Simulation summary

r2SCAN predicts that AgCu₄Sm (space group F4̄3m, #216) has a mean Bader charge (Sm) of 1.48 e, a mean Bader charge (Cu) of -0.27 e and a mean Bader charge (Ag) of -0.39 e.

r2SCAN gives Au₂Mg₈Ni (space group C2/m, #12) a mean Bader charge (Mg) of 1.44 e, a mean Bader charge (Ni) of -4.27 e and a mean Bader charge (Au) of -3.62 e.

r2SCAN+rVV10 predicts that Cl₆Eu₄O (space group P6₃mc, #186) has a mean Bader charge (Eu) of 1.57 e, a mean Bader charge (O) of -1.41 e and a mean Bader charge (Cl) of -0.81 e.

r2SCAN+rVV10 gives Ba₆O₂Rh (space group P1̄, #2) a mean Bader charge (Ba) of 0.80 e, a mean Bader charge (Rh) of -1.85 e and a mean Bader charge (O) of -1.47 e.

r2SCAN predicts that CuO₆Sr₂Ta (space group C2/m, #12) has a mean Bader charge (Sr) of 1.63 e, a mean Bader charge (Cu) of 1.36 e, a mean Bader charge (Ta) of 2.95 e and a mean Bader charge (O) of -1.26 e.

r2SCAN+U predicts that CrKNa₂O₄ (space group I222, #23) has a mean Bader charge (K) of 0.85 e, a mean Bader charge (Na) of 0.88 e, a mean Bader charge (Cr) of 2.08 e and a mean Bader charge (O) of -1.17 e.

r2SCAN gives B₄BaRh₆ (space group P6/mmm, #191) a mean Bader charge (Ba) of 1.29 e, a mean Bader charge (Rh) of -0.20 e and a mean Bader charge (B) of -0.02 e.

r2SCAN predicts that K₃O₆Os₂Rb (space group P3̄, #147) has a mean Bader charge (Rb) of 0.87 e, a mean Bader charge (K) of 0.86 e, a mean Bader charge (Os) of 1.47 e and a mean Bader charge (O) of -1.07 e.

r2SCAN gives WCr (space group Pm-3m) a mean Bader charge (W) of -0.24 e and a mean Bader charge (Cr) of 0.24 e.

r2SCAN predicts that La₂Pd₄Zn₃ (space group Cmce, #64) has a mean Bader charge (La) of 1.48 e, a mean Bader charge (Pd) of -0.82 e and a mean Bader charge (Zn) of 0.10 e.

r2SCAN+rVV10 gives Ba4As (space group Fdd2) a mean Bader charge (Ba) of 0.53 e and a mean Bader charge (As) of -1.99 e.

r2SCAN+rVV10 gives Au₃Bi₃Sn₂ (space group Cmcm, #63) a mean Bader charge (Au) of -0.76 e, a mean Bader charge (Sn) of 0.63 e and a mean Bader charge (Bi) of 0.34 e.

r2SCAN+U gives O₄VZr (space group I4₁md, #109) a mean Bader charge (Zr) of 2.69 e, a mean Bader charge (V) of 2.25 e and a mean Bader charge (O) of -1.24 e.

r2SCAN+rVV10 gives CsKSSe₂Sn (space group C2/m, #12) a mean Bader charge (Cs) of 0.80 e, a mean Bader charge (K) of 0.83 e, a mean Bader charge (Sn) of 1.38 e, a mean Bader charge (Se) of -1.00 e and a mean Bader charge (S) of -1.02 e.

r2SCAN+rVV10 predicts that BrO₂SrTl (space group P2₁/m, #11) has a mean Bader charge (Tl) of 1.46 e, a mean Bader charge (Sr) of 1.62 e, a mean Bader charge (Br) of -0.73 e and a mean Bader charge (O) of -1.18 e.

r2SCAN+rVV10 gives 1T-ZrSe2 (space group P-3m1) a mean Bader charge (Zr) of 2.03 e and a mean Bader charge (Se) of -1.02 e.

r2SCAN gives Ba₂IrLaO₆ (space group C2/m, #12) a mean Bader charge (Ba) of 1.58 e, a mean Bader charge (La) of 2.05 e, a mean Bader charge (Ir) of 2.06 e and a mean Bader charge (O) of -1.21 e.

r2SCAN predicts that LaNi₈Sc₃ (space group P3m1, #156) has a mean Bader charge (La) of 1.08 e, a mean Bader charge (Sc) of 1.49 e and a mean Bader charge (Ni) of -0.69 e.

r2SCAN gives Cr₂N₇Sr₅ (space group P1̄, #2) a mean Bader charge (Sr) of 1.49 e, a mean Bader charge (Cr) of 1.66 e and a mean Bader charge (N) of -1.54 e.

r2SCAN predicts that Ag₂Ba₃Ga₄ (space group C2/m, #12) has a mean Bader charge (Ba) of 1.16 e, a mean Bader charge (Ag) of -0.68 e and a mean Bader charge (Ga) of -0.53 e.

r2SCAN gives HfTiGe2Sb2 (space group P4mm) a mean Bader charge (Hf) of 1.49 e, a mean Bader charge (Ti) of 1.30 e, a mean Bader charge (Ge) of -0.61 e and a mean Bader charge (Sb) of -0.78 e.

r2SCAN predicts that In₄Ni (space group Im3̄m, #229) has a mean Bader charge (Ni) of -0.42 e and a mean Bader charge (In) of 0.10 e.

r2SCAN+rVV10 predicts that HfF4·3H2O (space group P21/c) has a mean Bader charge (Hf) of 2.91 e, a mean Bader charge (O) of -1.26 e, a mean Bader charge (H) of 0.65 e and a mean Bader charge (F) of -0.76 e.

r2SCAN+rVV10 gives NaPb2ScCl8 (space group P2/m) a mean Bader charge (Na) of 0.89 e, a mean Bader charge (Pb) of 1.35 e, a mean Bader charge (Sc) of 2.03 e and a mean Bader charge (Cl) of -0.70 e.